Relaxed structures from a DFT study of these cases:
- MoCl5 adsorbed on a full inhibitor layer of (dimethylamino)dimethyl(3,3,3-trifluoropropyl)silane (bound by SiMe2(C2H4CF3)(NMe2) → SiC7H15NF3* + ½ H2; 2.0 per nm²) on bare Mo(110)
- the reaction [C7H15F3NSi]* + MoCl5 → Cl* + [C7H15F3NSi]MoCl4* at a full inhibitor layer of (dimethylamino)dimethyl(3,3,3-trifluoropropyl)silane (bound by SiMe2(C2H4CF3)(NMe2) → SiC7H15NF3* + ½ H2; 2.0 per nm²) on bare Mo(110)
- the reaction MoCl5 → MoCl4* + Cl* at a full inhibitor layer of (dimethylamino)dimethyl(3,3,3-trifluoropropyl)silane (bound by SiMe2(C2H4CF3)(NMe2) → SiC7H15NF3* + ½ H2; 2.0 per nm²) on bare Mo(110)
- MoCl5 adsorbed on a full inhibitor layer of (dimethylamino)dimethyl(3,3,3-trifluoropropyl)silane (bound by SiMe2(C2H4CF3)(NMe2) → SiC7H15NF3* + ½ H2; 2.0 per nm²), less one molecule per cell, on bare Mo(110)
- the reaction MoCl5 → MoCl4* + Cl* at a full inhibitor layer of (dimethylamino)dimethyl(3,3,3-trifluoropropyl)silane (bound by SiMe2(C2H4CF3)(NMe2) → SiC7H15NF3* + ½ H2; 2.0 per nm²), less one molecule per cell, on bare Mo(110)

They can include metastable forms and reference structures, such as a clean host or a free molecule. Learned potentials proposed many of the starting structures, and made any amorphous part.

A slab (C14Cl5F6H30Mo89N2Si2, net moment 0.8 μB), relaxed in r2SCAN+rVV10 with the first 44 atoms held:
148
Lattice="12.9631 0 0 -6.1003 11.8623 0 0 0 27.5" pbc="T T F"
Mo 6.482 0 6
Mo 9.15 0.539 6
Mo 11.819 1.078 6
Mo 1.525 1.618 6
Mo 4.194 2.157 6
Mo 6.863 2.696 6
Mo 9.532 3.235 6
Mo -0.762 3.774 6
Mo 1.906 4.314 6
Mo 4.575 4.853 6
Mo 7.244 5.392 6
Mo -3.05 5.931 6
Mo -0.381 6.47 6
Mo 2.288 7.01 6
Mo 4.957 7.549 6
Mo 7.625 8.088 6
Mo -2.669 8.627 6
Mo 0 9.166 6
Mo 2.669 9.706 6
Mo 5.338 10.245 6
Mo -4.957 10.784 6
Mo -2.288 11.323 6
Mo 0 0 8.223
Mo 2.669 0.539 8.223
Mo 5.338 1.078 8.223
Mo 8.007 1.618 8.223
Mo 10.676 2.157 8.223
Mo 0.381 2.696 8.223
Mo 3.05 3.235 8.223
Mo 5.719 3.774 8.223
Mo 8.388 4.314 8.223
Mo -1.906 4.853 8.223
Mo 0.763 5.392 8.223
Mo 3.431 5.931 8.223
Mo 6.1 6.47 8.223
Mo 8.769 7.01 8.223
Mo -1.525 7.549 8.223
Mo 1.144 8.088 8.223
Mo 3.813 8.627 8.223
Mo 6.482 9.166 8.223
Mo -3.813 9.706 8.223
Mo -1.144 10.245 8.223
Mo 1.525 10.784 8.223
Mo 4.194 11.323 8.223
Mo 11.817 1.09 10.449
Mo 4.205 2.161 10.447
Mo 6.864 2.692 10.448
Mo 4.572 4.824 10.441
Mo -3.033 5.924 10.44
Mo -0.39 6.468 10.449
Mo 5.322 10.254 10.442
Mo -4.965 10.775 10.445
Mo 9.137 0.529 10.462
Mo 1.525 1.615 10.466
Mo 9.532 3.241 10.459
Mo -0.747 3.794 10.474
Mo 1.913 4.326 10.477
Mo 7.247 5.381 10.472
Mo 2.272 7.012 10.451
Mo 4.956 7.561 10.461
Mo 7.634 8.079 10.459
Mo -2.652 8.622 10.473
Mo 0.017 9.175 10.474
Mo 2.677 9.706 10.457
Mo -2.285 11.318 10.461
Mo 0.38 11.854 10.486
Mo 6.109 6.42 12.548
Mo 1.108 8.13 12.549
Mo 2.587 0.513 12.584
Mo 5.346 1.073 12.566
Mo 8.05 1.622 12.604
Mo 10.723 2.149 12.569
Mo 0.346 2.647 12.631
Mo 3.056 3.266 12.608
Mo 8.386 4.289 12.584
Mo -1.95 4.876 12.606
Mo 3.417 5.98 12.643
Mo -1.579 7.591 12.57
Mo 3.851 8.624 12.614
Mo 6.528 9.145 12.639
Mo -3.794 9.769 12.585
Mo 4.239 11.292 12.57
Mo 6.843 11.796 12.587
Mo 5.713 3.781 12.712
Mo 0.726 5.422 12.701
Mo 8.721 7.054 12.666
Mo -1.166 10.314 12.705
Mo 1.55 10.8 12.701
C 7.172 7.47 14.35
H 6.311 6.77 14.582
H 6.705 8.478 14.614
C -1.123 11.583 14.605
H 5.138 0.835 14.69
H 9.001 1.224 14.684
Cl 2.002 2.29 14.728
H 7.208 1.514 14.832
Mo 2.858 4.676 14.824
H -2.269 5.26 14.869
Cl 3.573 7.127 14.911
N 1.745 11.344 15.041
H -2.128 11.472 15.039
Cl 5.251 3.877 15.111
H 8.543 4.012 15.138
Cl 0.605 5.46 15.13
C 8.064 0.93 15.211
H 3.826 10.982 15.247
H 0.406 8.437 15.287
H -4.518 10.364 15.281
H 2.794 9.583 15.59
C 2.88 10.661 15.703
H -2.019 6.753 15.8
Si 0.142 10.893 15.782
C -2.468 5.762 15.858
H -2.962 8.603 15.878
Si 8.043 7.181 16.045
N 9.096 5.799 16.142
C 0.139 9.067 16.139
C 8.539 4.467 16.16
H 8.213 1.219 16.258
C -4.359 10.11 16.34
H 7.514 4.462 16.524
C -3.861 8.672 16.5
H -0.863 8.769 16.463
F 6.234 9.905 16.461
H -1.921 5.165 16.598
H 5.903 1.877 16.668
H -3.611 10.813 16.721
H 9.141 3.805 16.793
H 2.929 10.918 16.77
H 6.03 6.027 16.98
H 0.821 8.839 16.965
C 7.325 10.471 17.041
F -5.843 11.801 17.011
Cl 3.003 4.628 17.245
C 6.673 6.863 17.269
H 6.025 7.733 17.368
H -3.534 8.507 17.534
C 0.04 11.706 17.488
C 5.669 1.301 17.564
H 4.588 1.379 17.692
H 1.034 11.611 17.943
H -0.605 11.077 18.109
H 7.092 6.638 18.253
F 7.313 10.089 18.331
F 7.668 2.069 18.568
C 6.31 2.051 18.7
F 5.916 3.331 18.744
F 6.05 1.5 19.898

A slab (C14Cl5F6H30Mo89N2Si2), relaxed in r2SCAN+rVV10 with the first 44 atoms held:
148
Lattice="12.9631 0 0 -6.1003 11.8623 0 0 0 27.5" pbc="T T F"
Mo 6.482 0 6
Mo 9.15 0.539 6
Mo 11.819 1.078 6
Mo 1.525 1.618 6
Mo 4.194 2.157 6
Mo 6.863 2.696 6
Mo 9.532 3.235 6
Mo -0.762 3.774 6
Mo 1.906 4.314 6
Mo 4.575 4.853 6
Mo 7.244 5.392 6
Mo -3.05 5.931 6
Mo -0.381 6.47 6
Mo 2.288 7.01 6
Mo 4.957 7.549 6
Mo 7.625 8.088 6
Mo -2.669 8.627 6
Mo 0 9.166 6
Mo 2.669 9.706 6
Mo 5.338 10.245 6
Mo -4.957 10.784 6
Mo -2.288 11.323 6
Mo 0 0 8.223
Mo 2.669 0.539 8.223
Mo 5.338 1.078 8.223
Mo 8.007 1.618 8.223
Mo 10.676 2.157 8.223
Mo 0.381 2.696 8.223
Mo 3.05 3.235 8.223
Mo 5.719 3.774 8.223
Mo 8.388 4.314 8.223
Mo -1.906 4.853 8.223
Mo 0.763 5.392 8.223
Mo 3.431 5.931 8.223
Mo 6.1 6.47 8.223
Mo 8.769 7.01 8.223
Mo -1.525 7.549 8.223
Mo 1.144 8.088 8.223
Mo 3.813 8.627 8.223
Mo 6.482 9.166 8.223
Mo -3.813 9.706 8.223
Mo -1.144 10.245 8.223
Mo 1.525 10.784 8.223
Mo 4.194 11.323 8.223
Mo 9.134 0.525 10.449
Mo 4.217 2.142 10.416
Mo 6.868 2.685 10.446
Mo 4.597 4.831 10.436
Mo -3.052 5.943 10.446
Mo -0.409 6.495 10.447
Mo 4.956 7.547 10.443
Mo 5.329 10.251 10.442
Mo 11.833 1.093 10.489
Mo 1.545 1.623 10.495
Mo 9.54 3.248 10.46
Mo -0.757 3.801 10.495
Mo 1.881 4.308 10.467
Mo 7.264 5.385 10.454
Mo 2.28 7.004 10.455
Mo 7.611 8.087 10.456
Mo -2.68 8.622 10.475
Mo 0.018 9.184 10.476
Mo 2.671 9.706 10.456
Mo -4.961 10.784 10.464
Mo -2.269 11.32 10.456
Mo 0.377 11.848 10.476
Mo 8.348 4.342 12.548
Mo 3.864 8.633 12.543
Mo 2.639 0.535 12.607
Mo 5.363 1.011 12.639
Mo 7.993 1.636 12.555
Mo 10.577 2.105 12.585
Mo 3.136 3.197 12.581
Mo 5.715 3.814 12.644
Mo -1.849 4.849 12.627
Mo 3.359 5.925 12.596
Mo 6.03 6.491 12.566
Mo -1.538 7.541 12.575
Mo 1.16 8.115 12.586
Mo -3.844 9.672 12.555
Mo -1.194 10.275 12.644
Mo 4.216 11.341 12.61
Mo 6.792 11.784 12.594
Mo 0.73 5.422 12.678
Mo 8.768 7.027 12.724
Mo 6.504 9.135 12.665
Mo 1.587 10.785 12.708
Mo 0.423 2.803 12.873
H 5.596 6.771 14.541
C 5.831 7.889 14.477
Cl 1.043 0.921 14.573
Cl -1.537 3.219 14.599
Mo 1.895 4.091 14.58
C -0.975 11.745 14.615
Cl 1.953 6.516 14.733
H -1.158 10.633 14.743
Cl 4.406 3.559 14.883
H 4.906 8.3 14.933
H 4.231 0.31 15.097
H 9.52 0.479 15.132
H 9.094 4.881 15.078
N 8.58 6.938 15.118
H 3.912 10.633 15.089
N 1.823 10.921 15.11
H 6.629 2.501 15.167
H 7.346 5.203 15.221
H -2.296 6.663 15.304
H 2.436 8.925 15.257
H 8.257 2.01 15.424
H 0.686 9.145 15.419
H -4.361 10.054 15.379
C 8.338 5.536 15.537
H -2.822 8.35 15.451
H 6.909 10.338 15.478
C 3.181 11.346 15.509
Si 6.598 0.143 15.738
C -3.073 7.322 15.71
Si 7.219 7.999 15.727
C 1.66 9.564 15.678
C 7.248 1.915 15.846
C 7.721 9.796 15.979
H 8.436 5.43 16.623
H 3.306 11.339 16.599
Cl 1.344 3.542 16.796
H -3.085 7.207 16.799
H 1.774 9.573 16.769
H 6.996 3.668 17.11
C 7.213 2.604 17.221
H 6.098 6.331 17.201
F -2.746 10.314 17.24
F 9.536 3.061 17.264
C 6.596 7.292 17.348
H -5.142 11.501 17.3
C -5.102 10.411 17.375
H -0.3 10.422 17.493
C 0.069 11.447 17.474
H 5.846 7.973 17.762
H 5.36 0.208 17.865
H 6.443 2.197 17.879
C 8.515 2.528 17.967
H 7.374 7.167 18.103
C -3.803 10.096 18.057
H 7.062 10.102 18.053
H 0.912 11.526 18.164
F 8.878 1.257 18.26
F -3.716 8.805 18.455
F 8.451 3.193 19.135
F -3.615 10.85 19.152

A slab (C14Cl5F6H30Mo89N2Si2, net moment 0.7 μB), relaxed in r2SCAN+rVV10 with the first 44 atoms held:
148
Lattice="12.9631 0 0 -6.1003 11.8623 0 0 0 27.5" pbc="T T F"
Mo 6.482 0 6
Mo 9.15 0.539 6
Mo 11.819 1.078 6
Mo 1.525 1.618 6
Mo 4.194 2.157 6
Mo 6.863 2.696 6
Mo 9.532 3.235 6
Mo -0.762 3.774 6
Mo 1.906 4.314 6
Mo 4.575 4.853 6
Mo 7.244 5.392 6
Mo -3.05 5.931 6
Mo -0.381 6.47 6
Mo 2.288 7.01 6
Mo 4.957 7.549 6
Mo 7.625 8.088 6
Mo -2.669 8.627 6
Mo 0 9.166 6
Mo 2.669 9.706 6
Mo 5.338 10.245 6
Mo -4.957 10.784 6
Mo -2.288 11.323 6
Mo 0 0 8.223
Mo 2.669 0.539 8.223
Mo 5.338 1.078 8.223
Mo 8.007 1.618 8.223
Mo 10.676 2.157 8.223
Mo 0.381 2.696 8.223
Mo 3.05 3.235 8.223
Mo 5.719 3.774 8.223
Mo 8.388 4.314 8.223
Mo -1.906 4.853 8.223
Mo 0.763 5.392 8.223
Mo 3.431 5.931 8.223
Mo 6.1 6.47 8.223
Mo 8.769 7.01 8.223
Mo -1.525 7.549 8.223
Mo 1.144 8.088 8.223
Mo 3.813 8.627 8.223
Mo 6.482 9.166 8.223
Mo -3.813 9.706 8.223
Mo -1.144 10.245 8.223
Mo 1.525 10.784 8.223
Mo 4.194 11.323 8.223
Mo 11.819 1.09 10.449
Mo 4.206 2.159 10.446
Mo 4.58 4.823 10.435
Mo -0.384 6.475 10.44
Mo 2.273 7.01 10.445
Mo 7.621 8.086 10.438
Mo 5.324 10.259 10.437
Mo -4.962 10.775 10.443
Mo 9.137 0.528 10.463
Mo 1.525 1.613 10.472
Mo 6.87 2.697 10.451
Mo 9.527 3.236 10.45
Mo -0.75 3.795 10.472
Mo 1.916 4.327 10.475
Mo 7.258 5.398 10.488
Mo -3.043 5.931 10.47
Mo 4.953 7.558 10.456
Mo -2.668 8.609 10.491
Mo 0.012 9.172 10.473
Mo 2.675 9.708 10.453
Mo -2.287 11.314 10.466
Mo 0.382 11.855 10.481
Mo -1.894 4.84 12.543
Mo 6.098 6.438 12.531
Mo 1.105 8.13 12.549
Mo 2.597 0.498 12.598
Mo 5.349 1.088 12.561
Mo 8.046 1.62 12.608
Mo 10.73 2.134 12.566
Mo 0.357 2.638 12.641
Mo 3.069 3.262 12.604
Mo 8.39 4.261 12.595
Mo 3.417 5.989 12.642
Mo -1.54 7.583 12.574
Mo 3.835 8.639 12.594
Mo 6.527 9.165 12.62
Mo -3.801 9.719 12.587
Mo 4.238 11.3 12.568
Mo 6.855 11.797 12.586
Mo 5.696 3.781 12.714
Mo 0.742 5.417 12.698
Mo -1.161 10.315 12.704
Mo 1.541 10.805 12.705
Mo 8.765 7.003 12.862
C 6.825 7.668 14.369
H 6.044 6.898 14.619
H 6.248 8.629 14.59
C -1.169 11.64 14.574
H 5.129 0.889 14.659
H 9.015 1.185 14.722
Cl 2.039 2.315 14.725
H 9.321 4.287 14.746
H 7.231 1.537 14.807
Mo 2.916 4.693 14.819
Cl 3.482 7.189 14.896
H -2.174 11.565 15.011
Cl 5.326 3.948 15.128
H 7.654 4.875 15.134
Cl 0.644 5.402 15.142
N 1.693 11.35 15.055
C 8.056 0.929 15.222
H -1.815 5.667 15.212
N 9.172 6.363 15.15
H -1.977 7.43 15.323
H 0.226 8.475 15.348
H 3.753 10.928 15.296
C 8.713 4.981 15.371
H -3.401 9.448 15.537
C -2.412 6.478 15.634
H 2.675 9.562 15.629
H -5.44 10.719 15.646
C 2.792 10.636 15.742
Si 7.989 7.53 15.809
Si 0.068 10.953 15.785
C 0.019 9.138 16.191
H 8.172 1.224 16.271
C -4.12 9.123 16.299
H 8.862 4.658 16.41
H 5.927 1.962 16.643
H -0.98 8.903 16.568
C -5.121 10.246 16.582
H -2.351 6.394 16.729
H 2.825 10.896 16.809
H 0.724 8.902 16.994
F -3.392 11.826 16.964
H 6.512 5.968 17.081
H 6.942 9.891 17.094
Cl 3.068 4.703 17.247
H -3.548 8.9 17.209
C 7.137 6.834 17.312
C 5.666 1.406 17.544
C -4.55 11.325 17.462
C -0.036 11.79 17.479
F 0.702 0.491 17.602
H 4.59 1.533 17.671
H 6.477 7.586 17.752
H 0.939 11.641 17.961
H 7.851 6.541 18.087
H -0.734 11.198 18.079
F 7.701 2.096 18.539
C 6.341 2.135 18.672
F 6.004 3.432 18.711
F -4.261 10.867 18.698
F 6.063 1.604 19.876

A slab (C14F6H30Mo88N2Si2), relaxed in r2SCAN+rVV10 with the first 44 atoms held:
142
Lattice="12.9631 0 0 -6.1003 11.8623 0 0 0 27.5" pbc="T T F"
Mo 6.482 0 6
Mo 9.15 0.539 6
Mo 11.819 1.078 6
Mo 1.525 1.618 6
Mo 4.194 2.157 6
Mo 6.863 2.696 6
Mo 9.532 3.235 6
Mo -0.762 3.774 6
Mo 1.906 4.314 6
Mo 4.575 4.853 6
Mo 7.244 5.392 6
Mo -3.05 5.931 6
Mo -0.381 6.47 6
Mo 2.288 7.01 6
Mo 4.957 7.549 6
Mo 7.625 8.088 6
Mo -2.669 8.627 6
Mo 0 9.166 6
Mo 2.669 9.706 6
Mo 5.338 10.245 6
Mo -4.957 10.784 6
Mo -2.288 11.323 6
Mo 0 0 8.223
Mo 2.669 0.539 8.223
Mo 5.338 1.078 8.223
Mo 8.007 1.618 8.223
Mo 10.676 2.157 8.223
Mo 0.381 2.696 8.223
Mo 3.05 3.235 8.223
Mo 5.719 3.774 8.223
Mo 8.388 4.314 8.223
Mo -1.906 4.853 8.223
Mo 0.763 5.392 8.223
Mo 3.431 5.931 8.223
Mo 6.1 6.47 8.223
Mo 8.769 7.01 8.223
Mo -1.525 7.549 8.223
Mo 1.144 8.088 8.223
Mo 3.813 8.627 8.223
Mo 6.482 9.166 8.223
Mo -3.813 9.706 8.223
Mo -1.144 10.245 8.223
Mo 1.525 10.784 8.223
Mo 4.194 11.323 8.223
Mo 4.2 2.159 10.45
Mo 4.583 4.841 10.45
Mo 2.284 7 10.448
Mo 5.334 10.266 10.437
Mo 9.138 0.529 10.462
Mo 11.821 1.088 10.454
Mo 1.528 1.618 10.47
Mo 6.859 2.694 10.459
Mo 9.521 3.237 10.45
Mo -0.763 3.781 10.462
Mo 1.91 4.313 10.46
Mo 7.26 5.415 10.494
Mo -3.044 5.938 10.47
Mo -0.378 6.478 10.452
Mo 4.956 7.551 10.469
Mo 7.623 8.089 10.457
Mo -2.668 8.611 10.485
Mo 0.012 9.164 10.463
Mo 2.671 9.696 10.459
Mo -4.956 10.783 10.451
Mo -2.282 11.321 10.46
Mo 0.378 11.848 10.478
Mo -1.892 4.843 12.544
Mo 4.242 11.317 12.549
Mo 2.624 0.54 12.583
Mo 5.341 1.091 12.61
Mo 8.029 1.618 12.598
Mo 10.719 2.152 12.57
Mo 0.384 2.71 12.611
Mo 3.053 3.256 12.595
Mo 5.695 3.768 12.61
Mo 8.378 4.287 12.589
Mo 0.77 5.404 12.589
Mo 3.422 5.928 12.603
Mo 6.043 6.421 12.617
Mo -1.504 7.584 12.599
Mo 1.132 8.093 12.593
Mo 3.791 8.603 12.553
Mo 6.511 9.179 12.612
Mo -3.793 9.729 12.582
Mo -6.088 11.843 12.596
Mo -1.152 10.294 12.696
Mo 1.553 10.779 12.716
Mo 8.765 7.001 12.841
C 6.785 7.698 14.388
H 5.065 0.85 14.639
H 6.201 8.661 14.584
C -1.139 11.581 14.57
H 5.998 6.926 14.668
H 9.235 1.002 14.813
H 7.493 1.501 14.803
H 9.595 4.459 14.984
H -2.136 11.448 15.013
N 1.76 11.279 15.087
H -1.636 6.08 15.195
N 9.266 6.541 15.18
C 8.247 0.828 15.266
H 7.893 4.918 15.252
H -2.022 7.81 15.263
H -3.576 9.707 15.336
H 3.777 10.696 15.324
C 8.929 5.146 15.53
C -2.325 6.821 15.619
H 2.603 9.399 15.591
H 7.161 10.695 15.573
H 0.236 8.515 15.667
Si 8.015 7.669 15.771
C 2.796 10.458 15.755
Si 0.111 11.015 15.809
H 5.988 2.135 16.245
C -4.203 9.349 16.165
F 2.26 0.413 16.309
H 8.311 1.127 16.32
C 0.006 9.264 16.428
C -5.277 10.389 16.487
H 9.052 4.956 16.604
H -2.228 6.789 16.714
H -1.009 9.085 16.789
H 2.836 10.669 16.834
H 4.486 1.687 17.021
H -3.543 9.218 17.032
C 5.572 1.666 17.141
C -4.729 11.644 17.109
H 6.731 6.068 17.197
H 6.94 10.008 17.191
C 7.259 7.011 17.349
H 0.679 9.124 17.278
C 6.071 0.235 17.366
F 0.393 0.662 17.381
H 6.531 7.725 17.743
H 7.035 0.245 17.888
H -0.719 11.586 18.046
F 5.428 3.834 18.068
H 8.011 6.852 18.128
C 5.916 2.592 18.272
F -4.081 11.396 18.272
F 7.259 2.728 18.414
F 5.442 2.17 19.458

A slab (C14F6H30Mo88N2Si2), relaxed in r2SCAN+rVV10 with the first 44 atoms held:
142
Lattice="12.9631 0 0 -6.1003 11.8623 0 0 0 27.5" pbc="T T F"
Mo 6.482 0 6
Mo 9.15 0.539 6
Mo 11.819 1.078 6
Mo 1.525 1.618 6
Mo 4.194 2.157 6
Mo 6.863 2.696 6
Mo 9.532 3.235 6
Mo -0.762 3.774 6
Mo 1.906 4.314 6
Mo 4.575 4.853 6
Mo 7.244 5.392 6
Mo -3.05 5.931 6
Mo -0.381 6.47 6
Mo 2.288 7.01 6
Mo 4.957 7.549 6
Mo 7.625 8.088 6
Mo -2.669 8.627 6
Mo 0 9.166 6
Mo 2.669 9.706 6
Mo 5.338 10.245 6
Mo -4.957 10.784 6
Mo -2.288 11.323 6
Mo 0 0 8.223
Mo 2.669 0.539 8.223
Mo 5.338 1.078 8.223
Mo 8.007 1.618 8.223
Mo 10.676 2.157 8.223
Mo 0.381 2.696 8.223
Mo 3.05 3.235 8.223
Mo 5.719 3.774 8.223
Mo 8.388 4.314 8.223
Mo -1.906 4.853 8.223
Mo 0.763 5.392 8.223
Mo 3.431 5.931 8.223
Mo 6.1 6.47 8.223
Mo 8.769 7.01 8.223
Mo -1.525 7.549 8.223
Mo 1.144 8.088 8.223
Mo 3.813 8.627 8.223
Mo 6.482 9.166 8.223
Mo -3.813 9.706 8.223
Mo -1.144 10.245 8.223
Mo 1.525 10.784 8.223
Mo 4.194 11.323 8.223
Mo 9.14 0.53 10.47
Mo 11.821 1.082 10.461
Mo 1.522 1.619 10.464
Mo 4.197 2.152 10.456
Mo 6.858 2.697 10.452
Mo 9.53 3.236 10.459
Mo -0.763 3.774 10.464
Mo 1.909 4.31 10.46
Mo 4.582 4.851 10.454
Mo 7.261 5.398 10.465
Mo -3.048 5.928 10.454
Mo -0.386 6.472 10.458
Mo 2.281 7.007 10.463
Mo 4.958 7.553 10.469
Mo 7.615 8.081 10.461
Mo -2.681 8.61 10.456
Mo 0.02 9.166 10.454
Mo 2.673 9.705 10.471
Mo 5.335 10.255 10.453
Mo -4.964 10.783 10.456
Mo -2.285 11.328 10.454
Mo 0.379 11.857 10.468
Mo 2.678 0.528 12.614
Mo 5.362 1.076 12.644
Mo 7.988 1.621 12.579
Mo 10.69 2.159 12.594
Mo 0.393 2.692 12.607
Mo 3.052 3.244 12.593
Mo 5.695 3.778 12.586
Mo 8.377 4.305 12.591
Mo -1.884 4.831 12.574
Mo 0.757 5.384 12.598
Mo 3.398 5.91 12.596
Mo 6.032 6.484 12.613
Mo -1.532 7.559 12.587
Mo 1.135 8.081 12.588
Mo 3.806 8.616 12.574
Mo -3.883 9.666 12.568
Mo -1.207 10.248 12.565
Mo 4.204 11.339 12.59
Mo 6.867 11.847 12.588
Mo 8.794 7.014 12.714
Mo 6.494 9.142 12.67
Mo 1.535 10.825 12.725
C -1.456 11.744 14.431
H -1.642 10.611 14.509
H 5.789 6.857 14.645
C 6.009 7.973 14.556
H 3.715 0.248 14.909
H 5.11 8.382 15.049
H 9.157 4.867 15.064
N 8.75 6.947 15.103
H 1.866 8.72 15.115
N 1.306 10.763 15.129
H 0.114 8.998 15.21
H -4.101 10.138 15.184
H 7.438 5.276 15.289
H -2.146 6.563 15.319
H -2.575 8.283 15.319
H 7.342 2.107 15.416
H 3.384 10.53 15.425
H 6.673 11.153 15.386
H 8.937 0.348 15.451
H 5.396 3.356 15.565
C 8.457 5.564 15.554
C 1.086 9.359 15.556
C -2.885 7.295 15.664
Si 7.469 8.091 15.712
Si -0.07 11.83 15.685
C 2.58 11.197 15.758
C -4.725 9.786 16.019
F 1.86 0.783 16.242
C 6.658 1.673 16.153
C 7.174 10.84 16.313
C 5.482 2.638 16.389
H 4.508 2.142 16.452
H 8.588 5.464 16.636
H 1.143 9.257 16.647
H -2.901 7.275 16.763
H -4.063 9.676 16.887
H 2.518 11.145 16.855
C 0.865 0.216 16.963
H 6.396 10.471 16.989
F -0.083 1.154 17.131
H 7.229 1.547 17.079
H -1.219 10.154 17.155
C -0.734 11.123 17.294
H 6.389 6.575 17.39
C 6.948 7.511 17.419
C 5.627 3.416 17.663
F 6.813 4.067 17.737
H -1.487 11.807 17.696
F 4.664 4.347 17.798
H 6.295 8.261 17.874
H 7.797 7.375 18.095
H 0.038 11.01 18.06
F -4.715 11.817 18.185
F 5.564 2.62 18.752

A slab (C14Cl5F6H30Mo89N2Si2), relaxed in r2SCAN+rVV10 with the first 44 atoms held:
148
Lattice="12.9631 0 0 -6.1003 11.8623 0 0 0 27.5" pbc="T T F"
Mo 6.482 0 6
Mo 9.15 0.539 6
Mo 11.819 1.078 6
Mo 1.525 1.618 6
Mo 4.194 2.157 6
Mo 6.863 2.696 6
Mo 9.532 3.235 6
Mo -0.762 3.774 6
Mo 1.906 4.314 6
Mo 4.575 4.853 6
Mo 7.244 5.392 6
Mo -3.05 5.931 6
Mo -0.381 6.47 6
Mo 2.288 7.01 6
Mo 4.957 7.549 6
Mo 7.625 8.088 6
Mo -2.669 8.627 6
Mo 0 9.166 6
Mo 2.669 9.706 6
Mo 5.338 10.245 6
Mo -4.957 10.784 6
Mo -2.288 11.323 6
Mo 0 0 8.223
Mo 2.669 0.539 8.223
Mo 5.338 1.078 8.223
Mo 8.007 1.618 8.223
Mo 10.676 2.157 8.223
Mo 0.381 2.696 8.223
Mo 3.05 3.235 8.223
Mo 5.719 3.774 8.223
Mo 8.388 4.314 8.223
Mo -1.906 4.853 8.223
Mo 0.763 5.392 8.223
Mo 3.431 5.931 8.223
Mo 6.1 6.47 8.223
Mo 8.769 7.01 8.223
Mo -1.525 7.549 8.223
Mo 1.144 8.088 8.223
Mo 3.813 8.627 8.223
Mo 6.482 9.166 8.223
Mo -3.813 9.706 8.223
Mo -1.144 10.245 8.223
Mo 1.525 10.784 8.223
Mo 4.194 11.323 8.223
Mo 9.134 0.516 10.443
Mo 4.228 2.128 10.395
Mo 6.866 2.676 10.435
Mo 9.903 5.945 10.447
Mo 7.606 8.088 10.447
Mo 5.337 10.264 10.435
Mo 11.82 1.084 10.478
Mo 1.548 1.624 10.48
Mo 9.526 3.239 10.46
Mo -0.776 3.794 10.458
Mo 1.881 4.332 10.463
Mo 4.6 4.848 10.475
Mo 7.254 5.397 10.484
Mo -0.401 6.488 10.452
Mo 2.275 6.999 10.463
Mo 4.955 7.531 10.493
Mo -2.678 8.616 10.465
Mo 0.021 9.173 10.48
Mo 2.679 9.695 10.456
Mo -4.953 10.794 10.456
Mo -2.267 11.321 10.454
Mo 0.383 11.84 10.468
Mo 3.095 3.181 12.542
Mo 3.809 8.63 12.533
Mo 2.663 0.539 12.608
Mo 7.978 1.624 12.562
Mo 10.543 2.087 12.604
Mo 5.702 3.735 12.624
Mo 8.358 4.326 12.556
Mo -1.852 4.838 12.577
Mo -1.517 7.54 12.57
Mo 1.157 8.102 12.572
Mo 6.514 9.215 12.617
Mo -3.828 9.67 12.562
Mo -1.213 10.264 12.618
Mo 4.211 11.338 12.601
Mo 6.811 11.818 12.616
Mo 5.36 1.058 12.664
Mo 0.772 5.356 12.677
Mo 3.419 5.923 12.75
Mo 6.124 6.601 12.742
Mo 8.787 7.032 12.729
Mo 1.564 10.802 12.692
Mo 0.275 2.759 12.774
Mo 1.866 3.708 14.523
Cl 1.151 1.057 14.604
Cl -1.515 3.233 14.607
Cl 5.142 5.205 14.566
C 6.107 8.056 14.593
H 6.091 9.193 14.599
C -1.096 11.725 14.58
H -1.38 10.625 14.668
H 9.311 4.723 14.761
Cl 1.89 6.115 14.847
H 5.123 7.844 15.038
H 2.32 8.758 15.043
H 4.131 0.331 15.063
H 7.582 5.017 15.129
N 8.811 6.759 15.087
H 3.79 10.551 15.117
N 1.687 10.766 15.075
H 9.323 0.373 15.234
H 7.553 2.121 15.236
H -2.065 6.444 15.236
H 0.565 8.964 15.251
C 8.602 5.316 15.362
H -2.565 8.135 15.421
C 1.544 9.364 15.529
C 3.019 11.212 15.548
C -2.829 7.106 15.664
H -4.081 9.723 15.652
Si 7.446 7.725 15.845
H 6.734 10.852 15.848
Si 0.347 11.8 15.756
C 7.151 1.632 16.135
H 5.978 3.474 16.236
H 8.801 5.067 16.411
C -4.758 9.356 16.437
H 1.677 9.274 16.613
H 3.107 11.136 16.64
H 8.005 1.492 16.805
C 6.112 2.553 16.803
Cl 2.472 3.227 16.782
H -2.823 6.97 16.754
C 7.258 10.52 16.75
H 5.111 2.12 16.887
H 6.364 5.821 17.058
H -5.14 11.381 17.115
C 6.864 6.751 17.327
H -4.129 9.153 17.31
F 5.225 9.421 17.31
H -0.625 10.078 17.283
C -0.177 11.067 17.4
C 6.191 10.262 17.773
H 6.156 7.339 17.908
H -0.932 11.713 17.854
H 7.697 6.498 17.989
H 0.646 10.99 18.115
F 5.558 11.402 18.112
C 6.523 2.953 18.191
F 7.719 3.596 18.199
F 5.632 3.777 18.762
F 6.666 9.715 18.907
F 6.664 1.887 19.009
